the reaction cyclo[C(CHCH3)CHCHCHCHCH]* → cyclo[C(CHCH2)CHCHCHCHCH]* + H* on Mo(321) by RPBE//rev-vdW-DF2 (remark: not checked against measurements) -> reaction energy E_rxn, non-interacting separate adsorbates -0.31 eV
scission of surface-bound CH3C(CH)(O)C(CH)CH2 into surface-bound CH3C(O)C(CH)CH2 and CH on Ru(10-11) by optB88-vdW//rev-vdW-DF2 (remark: not checked against measurements) -> reaction energy E_rxn, non-interacting separate adsorbates -1.46 eV